DFT results

C6H4AgNO2 [P21/c]
functional: r2SCAN+rVV10
mean Bader basin volume (Ag): 19.9 Å³
mean Bader basin volume (C): 8.8 Å³
mean Bader basin volume (O): 15.2 Å³
mean Bader basin volume (N): 12.2 Å³
mean Bader basin volume (H): 5.5 Å³